With revPBE, we obtain for tetragonal lithium cobalt phosphate (I4̄, No. 82) (remark: doubtful: it includes the strain energy of another functional's geometry) an energy relative to the Pnma phase of -71.93 meV atom⁻¹.